When W2SSe3 [P3m1] (-1.5% uniaxial strain along [1-100], other dimensions held) is calculated with PBE+D3(BJ) (remark: doubtful), the electron effective mass is 0.44 m_0.
We ran mBJ on ecandrewsite (zinc metatitanate) (remark: doubtful) and found that its electron effective mass is 3.25 m_0.
When orthorhombic HfO6Si2 [C222, No. 21] (-2.4% biaxial strain in the (100) plane, other dimensions held) is calculated with GGA-PBE, the electron effective mass is 0.56 m_0.
We ran GGA-PBE on monoclinic AlGa3InN8Y3 [Pm, No. 6] and found that its electron effective mass is 0.22 m_0.
When monoclinic ordered Ga0.5Sc0.5N [Cm, No. 8] is calculated with GGA-PBEsol, the electron effective mass is 0.35 m_0.
We ran GGA-PBEsol on a two-dimensional (2D) nanosheet of ordered Sn0.75Ge0.25S2 (+2% uniaxial strain along a shortest lattice vector) and found that its electron effective mass is 0.40 m_0.
We ran DFT-LDA on tetragonal lithium hydroxide [P4/nmm, No. 129] (+2% biaxial strain in the (001) plane, other dimensions held) and found that its electron effective mass is 0.66 m_0.
We ran GLLB-SC on trigonal Ge2Sc2Te5 [P-3m1, No. 164] and found that its electron effective mass is 0.49 m_0.
When AlB3N4 [Imm2] (at 0.5 GPa) is calculated with PBE+D3(BJ), the electron effective mass is 0.62 m_0.
When hexagonal potassium antimonide (at 1 GPa) is calculated with vdW-DF2, the electron effective mass is 0.10 m_0.
We ran PBEsol+D3(BJ) on hexagonal ordered InGa0.5Al0.5S3 [P-6m2, No. 187] and found that its electron effective mass is 0.09 m_0.
When rhombohedral thallium arsenic selenide [R3m, No. 160] (+1% biaxial strain in the (10-10) plane) is calculated with WC, the electron effective mass is 0.29 m_0.
When orthorhombic ordered Mg0.4Zn0.6O [Imm2, No. 44] (+1% biaxial strain in the (001) plane) is calculated with DFT-LDA, the electron effective mass is 0.24 m_0.
We ran GGA-PBE on LaTaO4 [P-4m2] (on the lattice of LuTaO4) (remark: doubtful) and found that its electron effective mass is 0.76 m_0.
When MgGaAlSe4 [I-4] (at 2 GPa) is calculated with GGA-PBEsol, the electron effective mass is 0.21 m_0.
When orthorhombic lanthanum zinc oxide (La2ZnO4) [Cmce, No. 64] is calculated with GGA-PBEsol, the electron effective mass is 1.23 m_0.